Computed values

* W (110), bare, reaction BuCHCH2 → C6H11* + H* (by C-H scission; BuCHCH2 = 1-hexene), supercell area of 1.13 nm²: r2SCAN+rVV10 atoms-in-molecules (AIM) charge of the reacting W atom at the transition state 0.35 e, atoms-in-molecules (AIM) charge of the reacting C atom at the transition state -0.12 e, atoms-in-molecules (AIM) charge of the reacting H atom at the transition state -0.18 e